We ran r2SCAN meta-GGA on LaPdHg (P-62m) and found that its Hg 5d orbital occupancy per atom is 9.9 and its E$_{F}$-referenced center of mass of the occupied Hg 5d partial DOS is -7.66 eV.

When orthorhombic PdCoMg$_{4}$La$_{2}$ (Amm2, No. 38) is calculated with r2SCAN meta-GGA, the La 5d orbital occupancy per atom is 2.8, the E$_{F}$-referenced center of mass of the occupied La 5d partial DOS is -1.74 eV, the La 4f orbital occupancy per atom is 0.2, the E$_{F}$-referenced center of mass of the occupied La 4f partial DOS is -1.34 eV, the Co 3d orbital occupancy per atom is 7.9 and the E$_{F}$-referenced center of mass of the occupied Co 3d partial DOS is -2.14 eV.

We ran r²SCAN+rVV10 on tetragonal Au$_{3}$PdBa$_{2}$Sb$_{4}$ (P$\bar{4}$m2, No. 115) and found that its Sb 5s orbital occupancy per atom is 1.8, its E$_{F}$-referenced center of mass of the occupied Sb 5s partial DOS is -9.57 eV, its Sb 5p orbital occupancy per atom is 3.8 and its E$_{F}$-referenced center of mass of the occupied Sb 5p partial DOS is -3.33 eV.

We ran r2SCAN meta-GGA on hexagonal Zr$_{6}$Ge$_{2}$Si (P$\bar{6}$2m, No. 189) and found that its Si 3p orbital occupancy per atom is 3.0 and its E$_{F}$-referenced center of mass of the occupied Si 3p partial DOS is -2.73 eV.

We ran r2SCAN meta-GGA on tetragonal PaOS (P4/nmm, No. 129) and found that its S 3p orbital occupancy per atom is 4.4 and its occupied S 3p band centre relative to the VBM is -4.00 eV.

When tetragonal Cu$_{5}$YLa$_{4}$ (P4/mmm, No. 123) is calculated with r2SCAN meta-GGA, the La 5d orbital occupancy per atom is 2.4, the E$_{F}$-referenced center of mass of the occupied La 5d partial DOS is -1.88 eV, the La 4f orbital occupancy per atom is 0.2, the E$_{F}$-referenced center of mass of the occupied La 4f partial DOS is -1.43 eV, the Y 4d orbital occupancy per atom is 2.2 and the E$_{F}$-referenced center of mass of the occupied Y 4d partial DOS is -1.97 eV.

We ran r²SCAN+U on Ni2P2O7 (C2/m) and found that its Ni 3d orbital occupancy per atom is 8.2, its occupied Ni 3d band centre relative to the VBM is -2.40 eV, its P 3p orbital occupancy per atom is 1.1, its occupied P 3p band centre relative to the VBM is -5.93 eV, its O 2p orbital occupancy per atom is 5.1 and its occupied O 2p band centre relative to the VBM is -3.37 eV.

When tetragonal Ni$_{3}$CoLa$_{2}$Sb$_{4}$ (P$\bar{4}$m2, No. 115) is calculated with r2SCAN meta-GGA, the La 5d orbital occupancy per atom is 2.3, the E$_{F}$-referenced center of mass of the occupied La 5d partial DOS is -2.74 eV, the La 4f orbital occupancy per atom is 0.2, the E$_{F}$-referenced center of mass of the occupied La 4f partial DOS is -1.64 eV, the Co 3d orbital occupancy per atom is 7.8 and the E$_{F}$-referenced center of mass of the occupied Co 3d partial DOS is -2.26 eV.

When tetragonal Ir$_{2}$CoFeTa$_{2}$Mg$_{2}$ (P$\bar{4}$m2, No. 115) is calculated with r2SCAN meta-GGA, the Ta 5d orbital occupancy per atom is 4.1, the E$_{F}$-referenced center of mass of the occupied Ta 5d partial DOS is -2.99 eV, the Fe 3d orbital occupancy per atom is 7.0, the E$_{F}$-referenced center of mass of the occupied Fe 3d partial DOS is -1.65 eV, the Co 3d orbital occupancy per atom is 7.9 and the E$_{F}$-referenced center of mass of the occupied Co 3d partial DOS is -2.10 eV.

We ran r2SCAN meta-GGA on monoclinic ZnPtY$_{2}$ (P2$_{1}$/m, No. 11) and found that its Y 4d orbital occupancy per atom is 2.2, its E$_{F}$-referenced center of mass of the occupied Y 4d partial DOS is -2.06 eV, its Pt 5d orbital occupancy per atom is 9.0, its E$_{F}$-referenced center of mass of the occupied Pt 5d partial DOS is -3.55 eV, its Zn 3d orbital occupancy per atom is 9.9 and its E$_{F}$-referenced center of mass of the occupied Zn 3d partial DOS is -7.41 eV.

When orthorhombic ZnCe$_{2}$SrN$_{4}$ (Cmcm, No. 63) is calculated with r2SCAN meta-GGA, the Ce 5d orbital occupancy per atom is 1.8, the occupied Ce 5d band centre relative to the VBM is -2.23 eV, the Ce 4f orbital occupancy per atom is 1.0, the occupied Ce 4f band centre relative to the VBM is -0.85 eV, the Zn 3d orbital occupancy per atom is 9.9 and the occupied Zn 3d band centre relative to the VBM is -6.24 eV.

When orthorhombic Ir$_{3}$Ru$_{2}$Y$_{2}$B$_{4}$ (Fmmm, No. 69) is calculated with r2SCAN meta-GGA, the B 2p orbital occupancy per atom is 2.5 and the E$_{F}$-referenced center of mass of the occupied B 2p partial DOS is -4.26 eV.

We ran r²SCAN+rVV10 on triclinic C$_{12}$H$_{28}$N$_{6}$NiS$_{2}$ (P$\bar{1}$, No. 2) and found that its C 2p orbital occupancy per atom is 2.9, its occupied C 2p band centre relative to the VBM is -5.61 eV, its S 3p orbital occupancy per atom is 4.4 and its occupied S 3p band centre relative to the VBM is -2.42 eV.

When orthorhombic Cu$_{2}$SrSeS (Cmcm, No. 63) is calculated with r2SCAN meta-GGA, the Cu 3d orbital occupancy per atom is 9.8, the E$_{F}$-referenced center of mass of the occupied Cu 3d partial DOS is -2.35 eV, the Se 4p orbital occupancy per atom is 5.0, the E$_{F}$-referenced center of mass of the occupied Se 4p partial DOS is -3.95 eV, the S 3p orbital occupancy per atom is 5.3 and the E$_{F}$-referenced center of mass of the occupied S 3p partial DOS is -3.24 eV.

When triclinic C$_{7}$H$_{3}$Cl$_{2}$NO$_{4}$ (P$\bar{1}$, No. 2) is calculated with r²SCAN+rVV10, the C 2p orbital occupancy per atom is 2.5, the occupied C 2p band centre relative to the VBM is -5.07 eV, the H 1s orbital occupancy per atom is 0.6, the occupied H 1s band centre relative to the VBM is -6.23 eV, the O 2p orbital occupancy per atom is 4.5 and the occupied O 2p band centre relative to the VBM is -3.73 eV.

We ran r²SCAN+rVV10 on monoclinic C$_{7}$H$_{6}$N$_{4}$NiS$_{2}$ (P2$_{1}$/c, No. 14) and found that its H 1s orbital occupancy per atom is 0.6, its occupied H 1s band centre relative to the VBM is -6.08 eV, its S 3p orbital occupancy per atom is 4.3 and its occupied S 3p band centre relative to the VBM is -2.48 eV.

When La3AgGa3Ge2 (P-62m) is calculated with r2SCAN meta-GGA, the Ga 4s orbital occupancy per atom is 1.2, the E$_{F}$-referenced center of mass of the occupied Ga 4s partial DOS is -6.06 eV, the Ga 4p orbital occupancy per atom is 2.0, the E$_{F}$-referenced center of mass of the occupied Ga 4p partial DOS is -2.74 eV, the Ge 4s orbital occupancy per atom is 1.3 and the E$_{F}$-referenced center of mass of the occupied Ge 4s partial DOS is -8.30 eV.

When tetragonal In$_{3}$RuY$_{4}$ (P4/mmm, No. 123) is calculated with r2SCAN meta-GGA, the In 5p orbital occupancy per atom is 2.2 and the E$_{F}$-referenced center of mass of the occupied In 5p partial DOS is -2.14 eV.

When monoclinic Sn$_{3}$Cd$_{2}$O$_{8}$ (C2/m, No. 12) is calculated with r2SCAN meta-GGA, the Cd 4d orbital occupancy per atom is 10, the occupied Cd 4d band centre relative to the VBM is -6.04 eV, the Sn 5s orbital occupancy per atom is 0.7, the occupied Sn 5s band centre relative to the VBM is -6.08 eV, the Sn 5p orbital occupancy per atom is 0.9 and the occupied Sn 5p band centre relative to the VBM is -3.42 eV.

We ran r²SCAN+rVV10 on monoclinic MoO$_{2}$ICl (Cc, No. 9) and found that its Cl 3p orbital occupancy per atom is 5.3 and its occupied Cl 3p band centre relative to the VBM is -2.24 eV.

We ran r2SCAN meta-GGA on tetragonal ordered YPt$_{2}$In$_{0.5}$Ga$_{1.5}$ (P$\bar{4}$m2, No. 115) and found that its Y 4d orbital occupancy per atom is 1.9, its E$_{F}$-referenced center of mass of the occupied Y 4d partial DOS is -2.83 eV, its Pt 5d orbital occupancy per atom is 9.0, its E$_{F}$-referenced center of mass of the occupied Pt 5d partial DOS is -3.73 eV, its In 5s orbital occupancy per atom is 1.0 and its E$_{F}$-referenced center of mass of the occupied In 5s partial DOS is -6.41 eV.

When BaPdAg2In (Imm2) is calculated with r2SCAN meta-GGA, the Ba 5p orbital occupancy per atom is 6.0, the E$_{F}$-referenced center of mass of the occupied Ba 5p partial DOS is -13.69 eV, the Pd 4d orbital occupancy per atom is 9.5, the E$_{F}$-referenced center of mass of the occupied Pd 4d partial DOS is -2.62 eV, the Ag 4d orbital occupancy per atom is 9.9 and the E$_{F}$-referenced center of mass of the occupied Ag 4d partial DOS is -4.85 eV.

We ran r2SCAN meta-GGA on CoSnS (Pmn21) and found that its Co 3d orbital occupancy per atom is 7.9, its E$_{F}$-referenced center of mass of the occupied Co 3d partial DOS is -1.74 eV, its Sn 5s orbital occupancy per atom is 1.5, its E$_{F}$-referenced center of mass of the occupied Sn 5s partial DOS is -7.12 eV, its Sn 5p orbital occupancy per atom is 2.4 and its E$_{F}$-referenced center of mass of the occupied Sn 5p partial DOS is -3.57 eV.

When rhombohedral ordered PdIn$_{0.75}$Ga$_{0.25}$ (R3, No. 146) is calculated with r2SCAN meta-GGA, the Pd 4d orbital occupancy per atom is 9.3, the E$_{F}$-referenced center of mass of the occupied Pd 4d partial DOS is -3.13 eV, the In 5s orbital occupancy per atom is 1.0, the E$_{F}$-referenced center of mass of the occupied In 5s partial DOS is -6.08 eV, the In 5p orbital occupancy per atom is 2.0 and the E$_{F}$-referenced center of mass of the occupied In 5p partial DOS is -3.65 eV.